Computed values

compound, space group, case, theory, remark, result
HZO, No. 7, "(N_O–Ta_Hf) defect complex, polar orthorhombic phase, Hf and Zr in alternate (001) planes, charge 0, at a 4-fold site of O, C1 symmetry, local vibrational mode: the only one", DFT-r2SCAN, "its lab check passed, but had no case like this; may lie within the host's longitudinal optical band", ω_harm 798 cm⁻¹
"loss of one H atom from adsorbed CH₃N(CH₃)CH₂CH₂NCH₃ to the Ni/Si-terminated NiSi(111) surface, leaving CH₃N(CH₃)CH₂CHNCH₃* and H*", -, -, rev-vdW-DF2, this method missed its lab check, energy barrier for the surface reaction from the adsorbed initial state 1.18 eV
free pair of neutral platinum and bismuth atoms, -, "pair energy minus the sum of the isolated-atom energies, lowest state found", scalar-relativistic r2SCAN, not checked against measurements, two-body interaction energy at 1 Å separation 398.3 eV; two-body interaction energy at 1.1 Å separation 255.1 eV
Al(acac)(CH₃)₂/Ru(10-11) adsorption complex, -, acac: acetylacetonate, detailed balance with unit sticking on rev-vdW-DF2, this method missed its lab check on binding energies, log₁₀ of the desorption rate coefficient in s⁻¹ at 200 °C -11.7; log₁₀ of the desorption rate coefficient in s⁻¹ at 300 °C -5.9; log₁₀ of the desorption rate coefficient in s⁻¹ at 400 °C -1.9
IGZO, No. 10, "(W_In–V_In) defect complex, Ga and Zn ordered in rows, charge +2, spin 1, on the In site with 6 O at a mean 2.19 Å and the In site with 6 O at a mean 2.19 Å, about C2 symmetry", DFT-HSE06, -, integrated spin density summed over all Ga sites 0.00 electrons; integrated spin density summed over all In sites -0.02 electrons; integrated spin density summed over all O sites 2.00 electrons; integrated spin density summed over all W sites 0.00 electrons; integrated spin density summed over all Zn sites 0.02 electrons
Nb single atom + 2 V_S2 (adjacent columns) in free-standing 1H-MoS₂ monolayer, -, "adsorption site, 77-atom periodic sheet", HSE06+rVV10 on r2SCAN+rVV10 geometries, -, "top filled electronic level, measured from the vacuum level on the side where the atom sits -5.65 eV; ε_LUMO relative to E_vac on the atom's side -4.74 eV"
Mn-decorated Σ11 (113)[1-10] STGB of FCC Rh, -, "dopant on Rh site, 1.19 dopant atoms/nm²", DFT (LDA), -, Mn solute magnetic moment 2.78 μ_B
O_i at the 52.2° Σ75 (3 -4 0)/(2 -11 10) asymmetric GB in NiAl (CsCl type), -, "stability rank 3 (of 141 sites, from the most stable down) by ML interatomic potential, 0.81 solute atoms per nm² of area", PBEsol + Landauer transport, the same calculation in r2SCAN missed its lab check on pure metals' clean boundaries; may depend on the cell's size; may not be converged, impurity-induced excess boundary resistance (resistance × area) 0.083 fΩ m²; specific resistance (resistance × area) 0.772 fΩ m²; ⟨R⟩ for electrons impinging from the (3 -4 0) grain 44.2 %; ⟨R⟩ for electrons impinging from the (2 -11 10) grain 44.6 %; G/A (Landauer) 0.5750 ×10¹⁵ S/m²